Computed values

Formula & Space group & System & Method & Remark & Mean outward shift of the defect site's first shell of neighbours [Å] & Largest shift of a host atom [Å] \\
\hline
BaAg3In4 & P4/mmm & neutral In vacancy, 32-atom cell & r2SCAN & - & -0.007 & 0.108 \\
MgCd4Hg3S8 & P3m1 & neutral Cd vacancy (site 2 of 4), 48-atom cell & r2SCAN & - & -0.109 & 0.191 \\
ZrCu3 & C2/m & neutral Cu-on-Zr antisite (16-fold site), 36-atom cell & r2SCAN & - & -0.061 & 0.262 \\
cubic ScZrRu$_2$ & Fm$\bar{3}$m & neutral antisite ruthenium on the scandium sublattice, periodic cell with 32 atoms & r2SCAN & - & -0.051 & 0.051 \\
cubic CrSbSe & P2$_1$3 & neutral missing antimony atom, periodic cell with 24 atoms & r2SCAN & - & -0.004 & 0.218 \\
cubic Ca$_6$YSe$_8$ & Fm$\bar{3}$m & neutral missing selenium atom (6-fold site), periodic cell with 30 atoms & r2SCAN & - & 0.174 & 0.192 \\
orthorhombic MgScPt$_4$Si$_2$ & Amm2 & neutral missing platinum atom (site 2 of 2), periodic cell with 24 atoms & r2SCAN & - & 0.005 & 0.160 \\
tetragonal Fe$_4$PtNi$_3$ & P4/mmm & neutral missing iron atom, periodic cell with 32 atoms & r2SCAN & - & -0.048 & 0.154 \\
rhombohedral ordered K$_{0.8}$Na$_{0.2}$At & R$\bar{3}$m & neutral missing astatine atom (site 2 of 3), periodic cell with 30 atoms & r2SCAN & - & -0.041 & 0.042 \\
tetragonal YScInN$_3$ & P4/nmm & neutral missing nitrogen atom (next to 1 In and 5 Y), periodic cell with 48 atoms & r2SCAN & - & 0.040 & 0.150 \\
orthorhombic Pd$_5$Sn & Cmmm & neutral missing palladium atom (site 1 of 3), periodic cell with 36 atoms & r2SCAN & - & -0.048 & 0.077 \\
tetragonal Ti$_2$Pd$_2$GaBi & I$\bar{4}$2d & neutral antisite titanium on the palladium sublattice, periodic cell with 24 atoms & r2SCAN & - & 0.031 & 0.089 \\
monoclinic In$_3$Ga$_3$As$_4$Sb$_2$ & Pm & neutral missing indium atom (site 3 of 3), periodic cell with 24 atoms & r2SCAN & - & -0.332 & 0.507 \\
tetragonal Ti$_2$NbMn$_3$ & P4/mmm & neutral missing manganese atom (next to 8 Ti), periodic cell with 24 atoms & r2SCAN & doubtful & -0.093 & 0.097 \\
tetragonal La$_2$Ir$_3$AgGa$_4$ & P$\bar{4}$m2 & neutral missing gallium atom (site 3 of 3), periodic cell with 30 atoms & r2SCAN & - & -0.300 & 1.981 \\
TaW3S4Se4 & Imm2 & neutral Se-on-S antisite (next to 1 Ta and 2 W), 24-atom cell & r2SCAN+D3(BJ) & - & 0.047 & 0.065 \\
orthorhombic ordered In$_{0.5}$Ga$_{0.5}$As & Pmm2 & neutral missing gallium atom (site 1 of 2), periodic cell with 24 atoms & r2SCAN & - & -0.254 & 0.442 \\
orthorhombic InGa$_5$AlP$_7$ & Imm2 & neutral missing gallium atom (site 1 of 5), periodic cell with 28 atoms & PBEsol & - & -0.162 & 0.185 \\
Zn4S3Te & P-4m2 & neutral Te vacancy, 32-atom cell & PBEsol & - & -0.207 & 0.712 \\
orthorhombic Au$_4$In$_5$Sn$_3$ & Fmm2 & neutral missing gold atom, periodic cell with 24 atoms & r2SCAN & - & -0.146 & 0.186 \\
monoclinic SrHOI & C2/m & neutral missing oxygen atom, periodic cell with 32 atoms & PBEsol & - & -1.112 & 1.112 \\
orthorhombic Hf$_2$SnGeO$_8$ & Pmmm & neutral antisite germanium on the tin sublattice, periodic cell with 48 atoms & HSE06 & - & -0.120 & 0.132 \\
monoclinic Ir$_3$Cu & C2/m & neutral missing copper atom, periodic cell with 36 atoms & r2SCAN & - & -0.030 & 0.049 \\
wurtzite-derived beryllium silicon nitride & - & neutral missing nitrogen atom (site 2 of 2), periodic cell with 32 atoms & r2SCAN & - & 0.050 & 0.204 \\
Lu4Zr3O12 & P-1 & neutral Zr vacancy (site 1 of 2), 38-atom cell & HSE06 & - & 0.193 & 0.618 \\
tetragonal Sr$_3$HfNb$_2$O$_9$ & P4/mmm & neutral missing oxygen atom (site 2 of 4), periodic cell with 30 atoms & r2SCAN & - & -0.041 & 0.042 \\
NbRu2Pt & P4/mmm & neutral Pt vacancy, 32-atom cell & r2SCAN & - & -0.039 & 0.063 \\
orthorhombic WMoIrRh & Pmmm & neutral missing iridium atom, periodic cell with 32 atoms & r2SCAN & - & -0.025 & 0.054 \\
Ag5Cu & P4/mmm & neutral Cu vacancy, 24-atom cell & r2SCAN & - & -0.037 & 0.059 \\
monoclinic CaY$_2$Cu$_2$Al$_7$ & C2/m & neutral missing yttrium atom, periodic cell with 36 atoms & r2SCAN & - & -0.010 & 0.189 \\
rhombohedral SrMg$_2$Ag$_9$ & R$\bar{3}$m & neutral missing strontium atom, periodic cell with 48 atoms & r2SCAN & - & -0.046 & 0.215 \\
tetragonal Y$_2$CuAl$_7$ & P4mm & neutral missing aluminum atom (site 2 of 5), periodic cell with 30 atoms & r2SCAN & - & -0.197 & 0.424 \\